First-principles data

amorphous In-Ga-Zn oxide (In:Ga:Zn = 1:1:4), O atom (bonded to 4 Zn; 3.47 Å from the defect) at an O vacancy (charge 0; the missing O was bonded to 3 Zn; nearest metals Zn at 1.6 Å, Zn at 1.7 Å, Zn at 2.1 Å, Zn at 3.0 Å and Zn at 3.0 Å); HSE06 on r2SCAN geometries (remark: such values missed their lab check; a learned potential made the glass); ¹⁷O C_Q 1.67 MHz
Ga-Zn-O in the amorphous phase (Ga:Zn at. ratio 1:1), O atom (bonded to 1 Ga and 2 Zn; 2.65 Å from the defect) at interstitial H (charge +1; as a hydroxyl; nearest metals Ga at 2.4 Å, Ga at 2.4 Å, Zn at 2.5 Å, Zn at 2.6 Å and Zn at 2.9 Å); LAK on r2SCAN geometries (remark: such values missed their lab check; a learned potential made the glass); ¹⁷O C_Q 5.71 MHz
amorphous In-Ga-Zn oxide (In:Ga:Zn = 1:2:1), O atom (bonded to 1 In, 1 Ga and 2 Zn; to 1 In, 1 Ga and 1 Zn without the defect; 3.02 Å from the defect) at an O vacancy with one H 3.9 Å away (charge -1; as H on metal; the missing O was bonded to 1 In and 2 Ga; the metals nearest to the vacant site are In at 1.4 Å, Ga at 1.7 Å, Zn at 2.2 Å, Ga at 2.8 Å and Zn at 3.6 Å); LAK on r2SCAN geometries (remark: such values missed their lab check; a learned potential made the glass; metals trap two of the electrons, and in HSE06 such forms are almost never as stable as charge +1); ¹⁷O C_Q 2.12 MHz
a-InGaZnO (In:Ga:Zn = 1:1:2), O atom (bonded to 4 Zn at 1.95 to 2.03 Å), quenched structure 8, no defects; r2SCAN with semicore states (remark: such values missed their lab check; a learned potential made the glass); ¹⁷O C_Q -1.82 MHz
a-InGaZnO (In:Ga:Zn = 1:4:1), O atom (bonded to 3 Ga; 2.56 Å from the defect) at an O vacancy (charge +2; the missing O was bonded to 2 Ga and 1 Zn; nearest metals Ga at 2.1 Å, Ga at 2.4 Å, Ga at 2.8 Å, Ga at 3.0 Å and Zn at 3.2 Å); r²SCAN (remark: such values missed their lab check; a learned potential made the glass); ¹⁷O C_Q 6.32 MHz; asymmetry η_Q of the quadrupole coupling tensor 0.36
In-Ga-O in the amorphous phase (In:Ga at. ratio 3:1), O atom (bonded to 4 In; 3.95 Å from the defect) at an O vacancy holding two H (charge +2; as one H on metal and a hydroxyl; the missing O was bonded to 2 In and 2 Ga; nearest metals Ga at 1.8 Å, In at 2.4 Å, Ga at 2.4 Å, In at 2.4 Å and Ga at 3.4 Å); r²SCAN (remark: such values missed their lab check; a learned potential made the glass); ¹⁷O C_Q -2.35 MHz; asymmetry η_Q of the quadrupole coupling tensor 0.09
In-Zn-O in the amorphous phase (In:Zn at. ratio 1:2), O atom (bonded to 1 In and 2 Zn at 1.92 to 2.08 Å), quenched structure 4, no defects; r2SCAN with semicore states (remark: such values missed their lab check; a learned potential made the glass); ¹⁷O C_Q 4.56 MHz
In-Zn-O in the amorphous phase (In:Zn at. ratio 2:1), O atom (bonded to 4 Zn at 1.91 to 1.99 Å), quenched structure 4, no defects; r2SCAN with semicore states (remark: such values missed their lab check; a learned potential made the glass); ¹⁷O C_Q -1.09 MHz
a-InGaZnO (In:Ga:Zn = 2:1:2), O atom (bonded to 3 In and 1 Zn; 2.77 Å from the defect) at an O vacancy (charge +2; the missing O was bonded to 2 In and 1 Zn; nearest metals In at 2.2 Å, In at 2.3 Å, Zn at 2.5 Å, Zn at 2.9 Å and Ga at 3.5 Å); LAK on r2SCAN geometries (remark: such values missed their lab check; a learned potential made the glass); ¹⁷O C_Q -2.56 MHz
Ga-Zn-O in the amorphous phase (Ga:Zn at. ratio 1:5), O atom (bonded to 1 Ga and 3 Zn; 3.87 Å from the defect) at an O vacancy (charge 0; the missing O was bonded to 1 Ga and 3 Zn; nearest metals Ga at 1.5 Å, Zn at 1.6 Å, Zn at 2.7 Å, Zn at 2.8 Å and Zn at 3.1 Å); HSE06 on r2SCAN geometries (remark: such values missed their lab check; a learned potential made the glass); ¹⁷O C_Q 2.91 MHz
a-InGaZnO (In:Ga:Zn = 2:1:1), O atom (bonded to 1 In, 1 Ga and 1 Zn; to 2 In, 1 Ga and 1 Zn without the defect; 3.07 Å from the defect) at interstitial H (charge +1; as a hydroxyl; nearest metals Zn at 2.5 Å, In at 2.6 Å, Zn at 2.7 Å, Ga at 2.9 Å and Zn at 2.9 Å); LAK on r2SCAN geometries (remark: such values missed their lab check; a learned potential made the glass; includes a lasting rearrangement of the glass); ¹⁷O C_Q 3.92 MHz
In-Zn-O in the amorphous phase (In:Zn at. ratio 1:3), O atom (bonded to 1 In and 3 Zn; 2.85 Å from the defect) at an O vacancy (charge +2; the missing O was bonded to 1 In and 2 Zn; nearest metals Zn at 2.2 Å, In at 2.2 Å, Zn at 2.2 Å, Zn at 2.5 Å and Zn at 2.8 Å); HSE06 on r2SCAN geometries (remark: such values missed their lab check; a learned potential made the glass); ¹⁷O C_Q -2.00 MHz
amorphous In-Ga-Zn oxide (In:Ga:Zn = 1:3:6), O atom (bonded to 1 Ga and 3 Zn; 3.19 Å from the defect) at an O vacancy holding one H (charge +1; as H on metal; the missing O was bonded to 1 In, 1 Ga and 2 Zn; nearest metals Zn at 1.9 Å, Zn at 2.0 Å, Ga at 2.4 Å, In at 2.4 Å and Zn at 2.9 Å); LAK on r2SCAN geometries (remark: such values missed their lab check; a learned potential made the glass); ¹⁷O C_Q -2.91 MHz
InGaZnO4 in the amorphous state, O atom (bonded to 1 In and 2 Ga; 3.19 Å from the defect) at interstitial H (charge -1; as a hydroxyl; nearest metals Ga at 2.6 Å, Ga at 2.7 Å, In at 2.9 Å, Ga at 3.0 Å and Ga at 3.4 Å); LAK on r2SCAN geometries (remark: such values missed their lab check; a learned potential made the glass; metals trap two of the electrons, and in HSE06 such forms are almost never as stable as charge +1; includes a lasting rearrangement of the glass); ¹⁷O C_Q 4.01 MHz
a-InGaZnO (In:Ga:Zn = 5:1:6), O atom (bonded to 1 In, 1 Ga and 1 Zn; to 1 In, 1 Ga and 2 Zn without the defect; 1.94 Å from the defect) at an O vacancy holding one H (charge +1; as H on metal; the missing O was bonded to 2 In and 2 Zn; nearest metals Zn at 2.0 Å, In at 2.1 Å, In at 2.1 Å, Ga at 3.7 Å and Ga at 3.7 Å); LAK on r2SCAN geometries (remark: such values missed their lab check; a learned potential made the glass; includes a lasting rearrangement of the glass); ¹⁷O C_Q 3.05 MHz
In-Ga-O in the amorphous phase (In:Ga at. ratio 2:1), O atom (bonded to 4 In; 2.58 Å from the defect) at an O vacancy holding one H (charge +1; as H on metal; the missing O was bonded to 3 In and 1 Ga; nearest metals In at 2.2 Å, In at 2.2 Å, In at 2.2 Å, Ga at 2.3 Å and Ga at 4.0 Å); r²SCAN (remark: such values missed their lab check; a learned potential made the glass); ¹⁷O C_Q 1.10 MHz; asymmetry η_Q of the quadrupole coupling tensor 0.61
amorphous Ga-Zn oxide (Ga:Zn = 5:1), O atom (bonded to 3 Ga and 1 Zn; 3.32 Å from the defect) at interstitial H (charge -1; as a hydroxyl; nearest metals Ga at 2.4 Å, Zn at 2.5 Å, Zn at 2.5 Å, Ga at 2.6 Å and Ga at 2.7 Å); LAK on r2SCAN geometries (remark: such values missed their lab check; a learned potential made the glass; metals trap two of the electrons; includes a lasting rearrangement of the glass); ¹⁷O C_Q -3.47 MHz
Ga-Zn-O in the amorphous phase (Ga:Zn at. ratio 1:2), O atom (bonded to 1 Ga and 2 Zn; 3.41 Å from the defect) at an O vacancy (charge +2; the missing O was bonded to 1 Ga and 3 Zn; nearest metals Ga at 2.1 Å, Zn at 2.3 Å, Zn at 2.4 Å, Zn at 2.5 Å and Zn at 3.2 Å); HSE06 on r2SCAN geometries (remark: such values missed their lab check; a learned potential made the glass); ¹⁷O C_Q 4.84 MHz
a-InGaZnO (In:Ga:Zn = 3:2:1), O atom (of a hydroxyl; neighbours Zn at 2.04 Å (which has 5 O), Zn at 2.15 Å (3 O), In at 2.51 Å (6 O); H at 0.993 Å; 0.99 Å from the defect) at interstitial H (charge -1; as a hydroxyl; nearest metals Zn at 2.2 Å, Zn at 2.4 Å, Zn at 2.5 Å, In at 3.0 Å and In at 3.1 Å); LAK on r2SCAN geometries (remark: such values missed their lab check; a learned potential made the glass; the structure isn't a minimum in HSE06; it may ionize in a larger cell; metals trap two of the electrons, and in HSE06 such forms are almost never as stable as charge +1); ¹⁷O C_Q -4.81 MHz; asymmetry η_Q of the quadrupole coupling tensor 0.43
amorphous In-Zn oxide (In:Zn = 1:5), O atom (bonded to 1 In and 3 Zn; 3.23 Å from the defect) at an O vacancy holding one H (charge +1; as H on metal; the missing O was bonded to 4 Zn; nearest metals Zn at 1.9 Å, Zn at 2.0 Å, Zn at 2.2 Å, Zn at 2.3 Å and Zn at 2.7 Å); r²SCAN (remark: such values missed their lab check; a learned potential made the glass); ¹⁷O C_Q 2.19 MHz; asymmetry η_Q of the quadrupole coupling tensor 0.80
a-InGaZnO (In:Ga:Zn = 3:1:1), O atom (bonded to 3 In at 2.03 to 2.10 Å), quenched structure 8, no defects; LAK on r2SCAN geometries (remark: such values missed their lab check; a learned potential made the glass); ¹⁷O C_Q 3.80 MHz
In-Zn-O in the amorphous phase (In:Zn at. ratio 5:1), O atom (bonded to 4 In; to 3 In without the defect; 2.86 Å from the defect) at interstitial H (charge -1; as H on metal; nearest metals In at 1.8 Å, In at 2.3 Å, In at 2.4 Å, In at 3.6 Å and In at 3.7 Å); HSE06 on r2SCAN geometries (remark: such values missed their lab check; a learned potential made the glass; usually not the lowest form at this charge; includes a lasting rearrangement of the glass); ¹⁷O C_Q 2.59 MHz
Ga2O3 in the amorphous state, O atom (bonded to 3 Ga; 3.34 Å from the defect) at interstitial H (charge -1; as a hydroxyl; nearest metals Ga at 2.4 Å, Ga at 2.6 Å, Ga at 2.6 Å, Ga at 2.7 Å and Ga at 2.8 Å); LAK on r2SCAN geometries (remark: such values missed their lab check; a learned potential made the glass; metals trap two of the electrons; includes a lasting rearrangement of the glass); ¹⁷O C_Q 4.61 MHz
a-InGaZnO (In:Ga:Zn = 2:3:1), O atom (bonded to 2 In and 1 Ga; 2.66 Å from the defect) at an O vacancy holding one H (charge -1; as H on metal; the missing O was bonded to 2 In and 2 Ga; nearest metals Ga at 1.8 Å, In at 2.4 Å, Ga at 2.5 Å, In at 3.1 Å and In at 3.3 Å); r²SCAN (remark: such values missed their lab check; a learned potential made the glass; it may ionize in a larger cell; metals trap two of the electrons, and in HSE06 such forms are almost never as stable as charge +1); ¹⁷O C_Q 5.99 MHz; asymmetry η_Q of the quadrupole coupling tensor 0.12
amorphous In-Ga-Zn oxide (In:Ga:Zn = 4:1:1), O atom (bonded to 2 In, 1 Ga and 1 Zn; 2.52 Å from the defect) at an O vacancy with one H 3.6 Å away (charge -1; as H on metal; the missing O was bonded to 2 In, 1 Ga and 1 Zn; the metals nearest to the vacant site are Zn at 1.8 Å, In at 1.8 Å, Zn at 2.5 Å, In at 2.7 Å and In at 3.5 Å); HSE06 on r2SCAN geometries (remark: such values missed their lab check; a learned potential made the glass; it may ionize in a larger cell; metals trap two of the electrons, and in HSE06 such forms are almost never as stable as charge +1; the sign means little, as η is near 1); ¹⁷O C_Q 3.00 MHz
amorphous Ga-Zn oxide (Ga:Zn = 2:1), O atom (bonded to 2 Ga and 1 Zn; 3.17 Å from the defect) at an O vacancy (charge 0; the missing O was bonded to 3 Ga; nearest metals Ga at 1.3 Å, Ga at 1.8 Å, Ga at 2.9 Å, Zn at 3.4 Å and Ga at 3.5 Å); LAK on r2SCAN geometries (remark: such values missed their lab check; a learned potential made the glass; includes a lasting rearrangement of the glass); ¹⁷O C_Q -3.60 MHz
In2O3 in the amorphous state, O atom (bonded to 4 In; 3.02 Å from the defect) at interstitial H (charge +1; as a hydroxyl; nearest metals In at 2.4 Å, In at 2.6 Å, In at 2.7 Å, In at 2.9 Å and In at 3.0 Å); HSE06 on r2SCAN geometries (remark: such values missed their lab check; a learned potential made the glass); ¹⁷O C_Q 2.15 MHz
In-Ga-O in the amorphous phase (In:Ga at. ratio 1:5), O atom (bonded to 3 Ga at 1.81 to 1.95 Å), quenched structure 3, no defects; LAK on r2SCAN geometries (remark: such values missed their lab check; a learned potential made the glass); ¹⁷O C_Q 5.35 MHz
In-Ga-O in the amorphous phase (In:Ga at. ratio 1:1), O atom (bonded to 2 In and 2 Ga; 2.52 Å from the defect) at an O vacancy holding two H (charge +2; as one H on metal and a hydroxyl; the missing O was bonded to 3 In and 1 Ga; nearest metals In at 2.0 Å, In at 2.2 Å, Ga at 2.4 Å, In at 2.8 Å and In at 3.8 Å); r²SCAN (remark: such values missed their lab check; a learned potential made the glass); ¹⁷O C_Q -3.05 MHz; asymmetry η_Q of the quadrupole coupling tensor 0.71
amorphous In-Ga-Zn oxide (In:Ga:Zn = 1:3:2), O atom (bonded to 2 In and 1 Ga; 3.02 Å from the defect) at an O vacancy (charge +2; the missing O was bonded to 1 In and 2 Ga; nearest metals In at 2.2 Å, Ga at 2.4 Å, Ga at 2.8 Å, Ga at 2.9 Å and Zn at 3.0 Å); LAK on r2SCAN geometries (remark: such values missed their lab check; a learned potential made the glass); ¹⁷O C_Q 4.14 MHz
amorphous In-Zn oxide (In:Zn = 1:1), O atom (neighbours Zn at 1.97 Å (which has 4 O), In at 2.09 Å (4 O), In at 2.16 Å (6 O), Zn at 2.23 Å (4 O); 2.84 Å from the defect) at an O vacancy (charge 0; the missing O was bonded to 3 In; nearest metals In at 2.0 Å, In at 2.3 Å, In at 2.6 Å, Zn at 3.2 Å and Zn at 3.3 Å); LAK on r2SCAN geometries (remark: such values missed their lab check; a learned potential made the glass; it may ionize in a larger cell); ¹⁷O C_Q 2.94 MHz; asymmetry η_Q of the quadrupole coupling tensor 0.70
a-InGaZnO (In:Ga:Zn = 2:1:3), O atom (bonded to 2 In and 2 Zn; 3.08 Å from the defect) at an O vacancy holding two H (charge +2; as one H on metal and a hydroxyl; the missing O was bonded to 3 In and 1 Zn; nearest metals In at 2.0 Å, Zn at 2.3 Å, In at 2.4 Å, In at 2.8 Å and Zn at 2.8 Å); r²SCAN (remark: such values missed their lab check; a learned potential made the glass); ¹⁷O C_Q -2.27 MHz; asymmetry η_Q of the quadrupole coupling tensor 0.15